DFT results

Task: estimate the r2SCAN+rVV10 result for HCl-covered InP(110) (0.7 HCl/nm², initially bare) (1.47 nm² supercell) (remark: from a provisional projection).
Answer: mean ICOHP per H-P bond, added H with 1 P neighbors -6.45 eV and mean hydrogen–phosphorus bond order (ICOBI) for added hydrogen bound to 1 P 0.96